Calculated properties

According to GFN1-xTB (tight binding), PtMoSe4 (space group C2/m, no. 12) (remark: doubtful: it relaxed to a cell whose proportions differ from the given one's by over 8%) has a lowest optical phonon at the zone centre (negative if imaginary) of -103.2 cm⁻¹.
At the MACE-MPA-0 (machine-learned potential) level, FePtNiCu (space group I-4m2, no. 119) (remark: without LO-TO splitting) shows a highest zone-center phonon of 229 cm-1.
At the r2SCAN+rVV10 level, CoRu2Sb (space group Fm-3m, no. 225) (+3% equibiaxial strain in (111)) shows a mean in-plane stress, positive in tension of 11.22 GPa.
According to r2SCAN+D3(BJ)+SOC, ScSiTe3 (space group P-31m, no. 162) has a volume of 30.5 Å³/atom.
According to PBEsol, H4SnNBr3 (space group R3, no. 146) has a hole mass (harmonic mean over directions) of 0.178 m_e.
According to r2SCAN-L, Au5Ge (space group R32, no. 155) has a density of states within about 0.2 eV of the Fermi level of 0.284 states/eV per atom.
According to HSE06, Zn4HgSeTe4 (space group P1, no. 1) (+0.8% equibiaxial strain in (001)) has a longest distance from Te to its first shell of neighbours of 2.829 Å and a strain normal to the (001) plane of -0.743 %.
According to r2SCAN+rVV10, CaNiSi2 (space group P63/mmc, no. 194) ([0001] axis strained uniaxially by -1%) has a density of states within about 0.2 eV of the Fermi level of 0.296 states/eV per atom, an energy relative to the unstrained cell of 0.608 meV/atom and a uniaxial stress, positive in tension of -1.071 GPa.
At the PBEsol level, ZrZnPbAl (space group Pmmm, no. 47) ((001) biaxial strain, ε∥ = -2.4%, ε⊥ = 0) shows a density of states within about 0.2 eV of the Fermi level of 0.422 states/eV per atom, an energy relative to the unstrained cell of 15.59 meV/atom and a mean in-plane stress, positive in tension of -5.385 GPa.
At the PBEsol level, FePtSi (space group P63/mmc) (on the lattice of FeNiSi) shows a mean distance to the nearest neighbour of 2.312 Å and a mean distance from the Pt site to its 11 nearest neighbours of 2.452 Å.
According to HSE06+D3, ZrTiSe2S2 (space group P2/m) (-0.75% biaxial strain in the (100) plane) has a computed band gap of 0.61 eV.
According to r2SCAN+D3(BJ), C20H17ClN2O4 (space group P1, no. 1) (remark: doubtful) has a hole mass (harmonic mean over directions) of 6.616 m_e.